According to PET-MAD-S 1.6+D3(BJ) (machine-learned potential), LiZnCl₃ (#36) has a formation energy of -1.71 eV per atom.

According to HSE06+D3, NaAlP₂SeS₅ (#1) has a computed band-gap energy of 3.53 eV.